hexagonal SrCuAs [P6̄m2], (112̄0) surface, film thickness 6.2 Å; r2SCAN; average nearest-neighbor distance ⟨dNN⟩ 2.570 angstrom; slab thickness between the outermost nuclei 4.364 angstrom; shortest interatomic distance d_min 2.313 angstrom
hexagonal KVSe₂ [P6₃/mmc], (112̄0) surface, film thickness 3.5 Å; PBEsol+SOC; maximum spin magnetic moment on a single atom 1.949 μB; maximum on-site orbital magnetic moment (absolute value) 0.021 μB